DFT results

Calculations on Ba on Hf's site next to a vacancy of O in monoclinic HfO2 (space group P21/c) (charge +1, spin 1/2, on the O site with 3 Hf at a mean 2.08 Å, about C1 symmetry, nucleus: Ba with 8 O at 2.40 to 3.35 Å, part of the defect, 2.42 Å from the atom with the most spin) with HSE (remark: this charge is never the stable one; the isotropic part lacks core polarization) yield a principal ¹³⁷Ba hyperfine value (smallest in size) of 64.3 MHz, a principal ¹³⁷Ba hyperfine value (middle in size) of 65.3 MHz and a principal ¹³⁷Ba hyperfine value (largest in size) of 190 MHz.